r²SCAN with HSE06 band edges run on magnesium aluminium oxide spinel, P in an interstitial position, at the chemical-potential limit giving the lowest formation energy, Δμ(P) = 0 eV (elemental reference) (remark: a lower state may be missing; the guest may have taken a host atom's site; an unsure finite-size correction; not checked against measurements) finished: defect formation energy at the valence band maximum (q = +5) = -9.30 eV
HSE06 run on cubic strontium titanium trioxide, W in an interstitial position, atoms exchanged with reservoirs of the pure elements (remark: a lower state may be missing; a hybrid suits this metal reservoir poorly; not checked against measurements) finished: defect formation energy at the valence band maximum (q = +3) = -1.27 eV
r²SCAN with HSE06 band edges run on HfSiO4 (I41/amd), As on O's site, in the growth that favours it most, with chemical potentials relative to the elements of 0 eV for As and -4.47 eV for O (remark: not converged with the cell's size; an unsure finite-size correction; not checked against measurements) finished: defect formation energy at the valence band maximum (q = +7) = -7.35 eV
r²SCAN+rVV10 with HSE06 band edges run on 1T-hafnium(IV) sulfide (No. 164), Ar in an interstitial position, at the chemical-potential limit giving the lowest formation energy, Δμ(Ar) = 0 eV (elemental reference) (remark: a lower state may be missing; not converged with the cell's size; not checked against measurements) finished: defect formation energy at the valence band maximum (q = +2) = 2.31 eV, defect formation energy at the valence band maximum (q = 0) = 2.91 eV, E_form (EF at midgap) = 2.91 eV